Calculated properties

Mn₆Ge (10-1) (P2₁/m, #11) by RPBE (remark: relaxed again to an a axis 8% shorter than its try's) -> adsorption energy of H by RPBE -0.38 eV, adsorption energy of N by RPBE -1.29 eV, adsorption energy of H less that of N by RPBE 0.91 eV
Mg₈Ni₇ZnBi₈ (111) (F-43m, #216) by RPBE (remark: relaxed again to a volume 8% larger than its try's) -> adsorption energy of H by RPBE -0.44 eV
Ti₅Pd₂₅Te₈ (001) (I4/m, #87) by RPBE -> adsorption energy of H by RPBE -0.10 eV
Ni3(O2)4 (R-3), (10-11) surface by RPBE (remark: relaxed again to a volume 8% larger than its try's) -> adsorption energy of H by RPBE -1.57 eV, adsorption energy of Cl by RPBE 0.47 eV, adsorption energy of H less that of Cl by RPBE -2.04 eV
ScPt6Zn (P4/mmm), (112) surface by RPBE -> adsorption energy of H by RPBE -0.57 eV, adsorption energy of OH by RPBE -0.33 eV, adsorption energy of H less that of OH by RPBE -0.24 eV
Mg₃InTi₁₂N₁₂S₆ (0001) (P-31m, #162), slab: large by RPBE -> adsorption energy of H by RPBE 0.87 eV, adsorption energy of OH by RPBE 0.10 eV, adsorption energy of H less that of OH by RPBE 0.77 eV
Pd3As2P4 (Pbca), (100) surface by RPBE -> adsorption energy of H by RPBE -0.35 eV
Fe₂Al₅ (0001) (P6₃/mmc, #194), slab: large by RPBE -> adsorption energy of H by RPBE -0.51 eV, adsorption energy of N by RPBE -0.41 eV, adsorption energy of H less that of N by RPBE -0.10 eV
ZnBe₂Se₃ (010) (Cc, #9) by RPBE -> adsorption energy of H by RPBE 1.76 eV
NbGaGe (010) (Cmcm, #63) by RPBE -> adsorption energy of H by RPBE 0.00 eV
HfTa₃N₆ (30-1) (P2₁/m, #11) by RPBE -> adsorption energy of H by RPBE -0.57 eV, adsorption energy of OH by RPBE -1.07 eV, adsorption energy of H less that of OH by RPBE 0.49 eV
W₄Co₂InSn (010) (Cmcm, #63), slab: large by RPBE -> adsorption energy of H by RPBE 0.07 eV
CoNi₃Sb₄ (001) (Pmma, #51), slab: large by RPBE -> adsorption energy of H by RPBE -0.13 eV, adsorption energy of S by RPBE -0.32 eV, adsorption energy of H less that of S by RPBE 0.20 eV
Mn3Pd5CuPb (C2/m), (001) surface, slab: large by RPBE -> adsorption energy of H by RPBE -0.05 eV, adsorption energy of S by RPBE -0.47 eV, adsorption energy of H less that of S by RPBE 0.42 eV
Ti₃Ta₁₈Nb₃Hg₅Cd (001) (Cmm2, #35) by RPBE -> adsorption energy of H by RPBE -0.05 eV, adsorption energy of OH by RPBE 0.21 eV, adsorption energy of H less that of OH by RPBE -0.26 eV
TaSiSb (001) (P4/nmm, #129), slab: large by RPBE -> adsorption energy of H by RPBE 0.17 eV, adsorption energy of CO by RPBE -0.38 eV, adsorption energy of H less that of CO by RPBE 0.55 eV
ullmannite-type BiIrSe (100) by RPBE -> adsorption energy of H by RPBE -0.39 eV
Rh₄In₃Bi (110) (Im-3m, #229) by RPBE -> adsorption energy of H by RPBE -0.18 eV
Tc₃Sb₃As₄ (211) (Im-3m, #229) by RPBE -> adsorption energy of H by RPBE 0.02 eV
Ni26Bi15S16 (Pm), (001) surface by RPBE (remark: relaxed again to an a axis 9% longer than its try's) -> adsorption energy of H by RPBE 0.03 eV
Lu₂C (10-14) (R-3m, #166) by RPBE -> adsorption energy of H by RPBE -0.72 eV
ScGa3Al2 (P-3m1), (0001) surface by RPBE -> adsorption energy of H by RPBE 0.15 eV, adsorption energy of CO by RPBE -0.76 eV, adsorption energy of H less that of CO by RPBE 0.92 eV
Mg₉Be (010) (Pmmn, #59) by RPBE -> adsorption energy of H by RPBE -0.16 eV
pyrite-type rhodium(IV) oxide (111), slab: large by RPBE -> adsorption energy of H by RPBE -1.44 eV